compound & symmetry & system & method & result \\
\hline
PtCd2 & Fm-3m & - & PET-OMAD-S (machine-learned potential) & mean atomic volume 21.2 A^3/atom \\
SrMgAgSn₂ & #22 & - & HSE06 & calculated band-gap energy 0.00 eV \\
CsK₂InCl₄ & #10 & - & TASK & electron effective mass m* 1.12 m_e \\
Rb₂SrSnS₄ & #121 & lattice parameters set to K₂SrSnS₄ values & HSEsol & calculated band-gap energy 3.37 eV \\
SrCu₄P₂ & #166 & - & r2SCAN & theoretical density 6.129 g/cm^3; average nearest-neighbor distance ⟨dNN⟩ 2.449 angstrom; unit-cell edge length a 4.032 angstrom; c-axis lattice parameter 23.31 angstrom; average distance from the P site to its 10 nearest neighbors 2.673 angstrom \\
LiTeO3F & C2/m & - & HSE06+D3(BJ) & mean atomic volume 14.1 A^3/atom \\
Ga₃AlN₂Sb₂ & #35 & lattice parameters set to Ga₃AlN₂As₂ values & PET-OMAD-S (machine-learned potential) & lowest optical-branch frequency at the BZ center (negative for an imaginary mode) 44.21 cm-1 \\
sulvanite Cu₃NbTe₄ & - & - & r2SCAN & mean atomic volume 26.5 A^3/atom \\